Computed values

crystal	space group	system	theory	remark	result
GaAlNP	Pmm2	+1% equibiaxial strain in (001)	DFT-PBE	-	longest P–X distance (X = first-shell neighbor) 2.324 Å; relative change in the (001) interplanar spacing -1.070 %
yavapaiite-type BaGeP2O8	C2/m	-3% uniaxial strain along [100]	DFT-PBEsol	-	longest P–X distance (X = first-shell neighbor) 1.564 Å; average transverse strain 0.415 %
Al6N5P	Cm	-1% biaxial strain in the (001) plane	DFT-PBE	-	longest P–X distance (X = first-shell neighbor) 2.244 Å; relative change in the (001) interplanar spacing 0.744 %
LiFeP2O7	P21	-1% uniaxial deformation along [001]	DFT-PBE	not the ground state	longest P–X distance (X = first-shell neighbor) 1.624 Å; average transverse strain 0.366 %
MgCuPCl	Pmm2	-0.75% uniaxial strain along [100]	DFT-PBE	-	longest P–X distance (X = first-shell neighbor) 2.501 Å; average transverse strain 0.094 %
Al3PAs2	Imm2	-	DFT-PBE	-	longest P–X distance (X = first-shell neighbor) 2.411 Å
Mn2P2S3Se3	Cm	-0.5% biaxial strain in the (001) plane	rev-vdW-DF2	-	longest P–X distance (X = first-shell neighbor) 2.226 Å; relative change in the (001) interplanar spacing 0.235 %
WP2	C2/m	+2% equibiaxial strain in (100)	DFT-PBEsol	-	longest P–X distance (X = first-shell neighbor) 2.786 Å; relative change in the (100) interplanar spacing -1.164 %
AlB5N3P3	Amm2	external pressure of 6 GPa	PBE+D3(BJ)	-	longest P–X distance (X = first-shell neighbor) 1.892 Å; ΔV/V -9.488 %
orthorhombic Co2P	-	-1.5% uniaxial deformation along [001]	DFT-PBEsol	-	longest P–X distance (X = first-shell neighbor) 2.499 Å; average transverse strain 0.605 %
Ga3PAs2	Pmm2	+2% equibiaxial strain in (100)	DFT-PBEsol	-	longest P–X distance (X = first-shell neighbor) 2.407 Å; relative change in the (100) interplanar spacing -0.947 %
KH2PO3S	Cm	+0.5% equibiaxial strain in (010)	DFT-PBEsol	-	longest P–X distance (X = first-shell neighbor) 1.582 Å; relative change in the (010) interplanar spacing -0.281 %